DFT results

Calculations on layered hexagonal (held flat) Zn$_{0.67}$Mg$_{0.33}$O with Se on 4.17% of the anion sites (stress-free, one quasi-random Zn32Mg16O46Se2 cell) with r2SCAN+rVV10 yield an effective coordination of Zn atoms of 4.1, a mean interatomic distance from Zn to its bonded neighbors of 2.025 angstrom, an effective coordination of Mg atoms of 4.6, a mean interatomic distance from Mg to its bonded neighbors of 2.032 angstrom, an effective coordination of O atoms of 4.4 and a mean interatomic distance from O to its bonded neighbors of 2.026 angstrom. With r2SCAN+rVV10, we obtain for zinc blende ZnO with Na on 4.17% of the cation sites and Y on 4.17% of the cation sites (stress-free, one quasi-random Zn44Na2Y2O48 cell) an effective coordination of Zn atoms of 4.0, a mean interatomic distance from Zn to its bonded neighbors of 1.967 angstrom, an effective coordination of Y atoms of 4.0, a mean interatomic distance from Y to its bonded neighbors of 2.134 angstrom, an effective coordination of Na atoms of 3.9 and a mean interatomic distance from Na to its bonded neighbors of 2.193 angstrom. Calculations on Ge-substituted ZnO in the rocksalt structure (cation-site occupancy: 2.08% Ge, 2.08% compensating vacancies) (stress-free, one quasi-random Zn46GeO48 cell) with r2SCAN+rVV10 yield an effective coordination of Zn atoms of 5.9, a mean interatomic distance from Zn to its bonded neighbors of 2.123 angstrom, an effective coordination of Ge atoms of 5.9, a mean interatomic distance from Ge to its bonded neighbors of 1.914 angstrom, an effective coordination of O atoms of 5.8 and a mean interatomic distance from O to its bonded neighbors of 2.116 angstrom. Calculations on Sc-substituted Zn$_{0.67}$Mg$_{0.33}$O in the rocksalt structure (cation-site occupancy: 4.17% Sc, 2.08% compensating vacancies) (stress-free, one quasi-random Zn29Mg16Sc2O48 cell) with r2SCAN+rVV10 yield an effective coordination of Zn atoms of 5.9, a mean interatomic distance from Zn to its bonded neighbors of 2.122 angstrom, an effective coordination of Mg atoms of 6.0, a mean interatomic distance from Mg to its bonded neighbors of 2.105 angstrom, an effective coordination of Sc atoms of 5.9 and a mean interatomic distance from Sc to its bonded neighbors of 2.110 angstrom.